DFT results

compound	space group	system	method	remark	formation energy [eV]
AcO6ScTe	P312, No. 149	neutral interstitial scandium (Sc_i), 27-atom supercell, elemental reference states	DFT (LDA)	doubtful: it includes the strain energy of another functional's geometry	-3.20
Ag-In compound AgIn4	I4/mmm, No. 139	neutral vacancy on the indium sublattice (V_In) (next to 4 Ag and 8 In), Ag-rich case, periodic cell with 25 atoms	DFT-PBEsol	-	0.52
Al5In2P3Sb4	Cm, No. 8	neutral vacancy on the antimony sublattice (V_Sb) (site 2 of 4), 42-atom supercell, elemental reference states	DFT-HSE06	doubtful: it includes the strain energy of another functional's geometry	3.87
NiP2Si	P-4m2, No. 115	neutral phosphorus-on-nickel antisite (P_Ni), 32-atom supercell, elemental reference states	PET-OMat-S (machine-learned potential)	-	0.80
Al3As2InP2	P-4m2, No. 115	neutral arsenic-on-phosphorus antisite (As_P), 32-atom supercell, elemental reference states	DFT-r2SCAN	-	0.18
Ra2ZrO4 (radium zirconium oxide)	I4/mmm, No. 139	neutral vacancy on the radium sublattice (V_Ra), 35-atom supercell, elemental reference states	DFT-r2SCAN	-	8.15
NbMoPt14	P4/mmm	neutral N interstitial, 32-atom cell, from the pure elements	DFT-HSE06	doubtful: it includes the strain energy of another functional's geometry	2.29
Ga4In4Se7Te	P1, No. 1	neutral vacancy on the gallium sublattice (V_Ga) (site 2 of 4), 32-atom supercell, elemental reference states	r²SCAN+rVV10	-	2.39
Ca2Pt3AgGe4	P-4m2	neutral Pt-on-Ge antisite (site 1 of 3), 30-atom cell, from the pure elements	DFT-PBEsol	-	0.65
Y3Zn2Si4 (yttrium zinc silicide)	C2/m, No. 12	neutral zinc-on-silicon antisite (Zn_Si) (next to 1 Si and 2 Zn), 27-atom supercell, elemental reference states	DFT-r2SCAN	-	0.63
Sn4PtSe10 (tin platinum selenide)	P-3m1, No. 164	neutral vacancy on the tin sublattice (V_Sn) (site 2 of 2), 45-atom supercell, elemental reference states	PET-OMAD-S (machine-learned potential)	doubtful: it includes the strain energy of another functional's geometry	4.18
Y2Cu3GaGe4 (yttrium copper gallium germanide)	P-4m2, No. 115	neutral vacancy on the germanium sublattice (V_Ge) (site 2 of 3), 30-atom supercell, elemental reference states	DFT-r2SCAN	-	0.63
Al8As3P2Sb3	Cm, No. 8	neutral vacancy on the arsenic sublattice (V_As) (site 2 of 3), 32-atom supercell, elemental reference states	r²SCAN+rVV10	-	4.23
BNi6Sn2	Fm-3m, No. 225	neutral vacancy on the nickel sublattice (V_Ni), 36-atom supercell, elemental reference states	DFT-r2SCAN	-	0.79
Mg-Zr-Rh-In compound MgZrRhIn	F-43m, No. 216	neutral magnesium-on-rhodium antisite (Mg_Rh), 32-atom supercell, elemental reference states	DFT-HSE06	doubtful: it includes the strain energy of another functional's geometry	4.12
La-Cu-Zn-Ga compound La2CuZn4Ga3	P-4m2, No. 115	neutral vacancy on the gallium sublattice (V_Ga) (5-fold site), 30-atom supercell, elemental reference states	DFT-HSE06	doubtful: it includes the strain energy of another functional's geometry	1.89
In2Ga2AsSb3	Amm2	neutral Ga vacancy (next to 2 As and 2 Sb), 32-atom cell, from the pure elements	DFT-r2SCAN	-	2.51
Cd2S2SeSn	P3m1, No. 156	neutral vacancy on the tin sublattice (V_Sn), 24-atom supercell, elemental reference states	DFT-r2SCAN	doubtful	0.76
Ca-Cu-Ga compound Ca3Cu8Ga3	P-1, No. 2	neutral copper-on-gallium antisite (Cu_Ga) (4-fold site), 28-atom supercell, elemental reference states	r²SCAN+rVV10	-	0.77
As2In7P2Sb3	I-4m2, No. 119	neutral vacancy on the arsenic sublattice (V_As), 28-atom supercell, elemental reference states	DFT-HSE06	doubtful: it includes the strain energy of another functional's geometry	2.37
Ni-Cu-Al compound NiCu5Al4	Cm, No. 8	neutral vacancy on the copper sublattice (V_Cu) (next to 6 Al, 4 Cu and 2 Ni), 30-atom supercell, elemental reference states	DFT-r2SCAN	-	1.02
Sc6IrO12 (scandium iridium oxide)	R-3, No. 148	neutral interstitial hydrogen (H_i), 38-atom supercell, elemental reference states	r²SCAN+rVV10	-	-0.68
La-Zn-Ga compound La3Zn2Ga	Cmmm, No. 65	neutral vacancy on the gallium sublattice (V_Ga), 24-atom supercell, elemental reference states	DFT-PBEsol	-	1.47
chromium monosilicide (CrSi)	P4/nmm, No. 129	neutral chromium-on-silicon antisite (Cr_Si), Cr-rich case, periodic cell with 32 atoms	DFT-PBEsol	-	1.37
Pd-Cu-Zn compound Pd9Cu2Zn	P4/mmm, No. 123	neutral vacancy on the palladium sublattice (V_Pd) (site 1 of 4), 48-atom supercell, elemental reference states	PET-OMAD-S (machine-learned potential)	-	1.27
CsRbAuP (cesium rubidium gold phosphide)	P21/m, No. 11	neutral vacancy on the phosphorus sublattice (V_P), 32-atom supercell, elemental reference states	DFT-HSE06	doubtful: it includes the strain energy of another functional's geometry	2.95
Mg-Y-Zn compound Mg3YZn3	P63/m, No. 176	neutral vacancy on the yttrium sublattice (V_Y), 28-atom supercell, elemental reference states	PET-OMat-S (machine-learned potential)	-	1.86
Mg9In2Sn	P4/mmm	neutral Mg vacancy (site 4 of 4), 24-atom cell, from the pure elements	GAM	-	1.41
lead metastannate (PbSnO3)	C2/c, No. 15	neutral vacancy on the oxygen sublattice (V_O) (site 2 of 3), 40-atom supercell, elemental reference states	r²SCAN+rVV10	-	3.94
VPdS2	P-6m2	neutral V vacancy, 36-atom cell, from the pure elements	r²SCAN+SOC	doubtful: it includes the strain energy of another functional's geometry	4.50
CsBiO2 (cesium bismuth oxide)	C2/c, No. 15	neutral vacancy on the bismuth sublattice (V_Bi), 32-atom supercell, elemental reference states	DFT-HSE06	-	4.48
BaPtBiO6 (barium platinum bismuth oxide)	P312, No. 149	neutral interstitial bismuth (Bi_i), 27-atom supercell, elemental reference states	DFT-r2SCAN	-	-3.17